Simulation summary

## GaN(10-10) clean surface, reaction AlCl3(g) → AlCl2* + Cl* (dissociative adsorption; AlCl2 goes to the N atom and Cl to the Ga atom) at two top atoms that surface each other across a trough (bare Ga and bare N), 1.32 nm² cell
transition-state theory on HSE06-D3(BJ)//r²SCAN+rVV10 results
remark: r2SCAN+rVV10 missed its lab check on barriers
log10(k/s⁻¹) from the adsorbed state at 700 °C: 11.0
log10(k/s⁻¹) from the adsorbed state at 900 °C: 11.2
log10(k/s⁻¹) from the adsorbed state at 1100 °C: 11.4

## bare Ir(111), reaction F* + H* → HF (ligand's removal by adsorbed hydrogen; following HF → F* + H*), 1.02 nm² cell
transition-state theory on rev-vdW-DF2//r²SCAN+rVV10 results
remark: not checked against measurements
base-10 logarithm of the rate constant (s⁻¹) at 100 °C, with the start of the path as the reference state: 6.6
base-10 logarithm of the rate constant (s⁻¹) at 200 °C, with the start of the path as the reference state: 8.0
base-10 logarithm of the rate constant (s⁻¹) at 300 °C, with the start of the path as the reference state: 8.8
base-10 logarithm of the rate constant (s⁻¹) at 400 °C, with the start of the path as the reference state: 9.4

## α-cristobalite SiO2(101) with 4.9 single silanols per nm², reaction O-Sn(NMe2)3* + H2O + H2O → O-Sn(NMe2)2(OH)* + HNMe2 + H2O (co-reactant's ligand exchange; following O-H* + Sn(NMe2)4 → O-Sn(NMe2)3* + HNMe2; the grafted Sn is bonded to one O of the surface), 1.63 nm² cell
transition-state theory on RPBE//r²SCAN+rVV10 results
remark: r2SCAN+rVV10 missed its lab check on barriers; the products lie above the transition state
log10(k/s⁻¹) from the adsorbed state at 100 °C: 4.7
log10(k/s⁻¹) from the adsorbed state at 200 °C: 6.1
log10(k/s⁻¹) from the adsorbed state at 300 °C: 7.1
log10(k/s⁻¹) from the adsorbed state at 400 °C: 7.7

## H-covered Si(001)-2×1, calculated in a cell of four dimers, reaction H* + H* → H2(g) (recombinative desorption) at the two atoms of one dimer (Si-H and Si-H), 1.18 nm² cell
transition-state theory on HSE06-D3(BJ)//r²SCAN+rVV10 results
remark: r2SCAN+rVV10 missed its lab check on barriers
log10(k/s⁻¹) at 400 °C: -5.9
log10(k/s⁻¹) at 600 °C: -1.5
log10(k/s⁻¹) at 800 °C: 1.3
log10(k/s⁻¹) at 1000 °C: 3.3